{"compound": "TlSe-type In0.5Ga0.5Se", "method": "DFT (PBEsol)", "theoretical energy band gap [eV]": 0.00}
{"compound": "KHI2", "space_group": "I4/mcm", "method": "HSE12s", "theoretical energy band gap [eV]": 4.69}
{"compound": "ordered InSe0.5S0.5", "space_group": "Imm2", "system": "free-standing 2D crystal, 1L", "method": "HSE06+D3(BJ)", "theoretical energy band gap [eV]": 2.56}
{"compound": "ZrNH", "space_group": "P4/nmm", "method": "MS0", "theoretical energy band gap [eV]": 0.64}
{"compound": "InAl3P2As2(11-20)", "space_group": "R3m", "system": "film thickness 8.0 Å", "method": "HSE12+SOC", "theoretical energy band gap [eV]": 2.17}
{"compound": "MgZn4S4Te", "space_group": "R3m", "method": "HSE06 hybrid DFT", "theoretical energy band gap [eV]": 1.28}
{"compound": "K3WS4(001)", "space_group": "I-43m", "system": "film thickness 11.4 Å", "method": "r²SCAN+SOC", "theoretical energy band gap [eV]": 0.00}
{"compound": "ordered FeSi0.75Ge0.25", "space_group": "Im-3m", "method": "DFT (PBEsol)", "theoretical energy band gap [eV]": 0.00}